Simulation summary

Calculations on an interstitial C atom in AlGaSb2 (space group P-4m2, No. 115) (an ordered alloy) with DD-RSH-CAM yield a d_min(C–Al), q = +1 of 1.94 angstrom, a d_min(C–Al), q = 0 of 1.93 angstrom, a d_min(C–Ga), q = -1 of 2.00 angstrom and a d_min(C–Ga), q = -2 of 1.97 angstrom.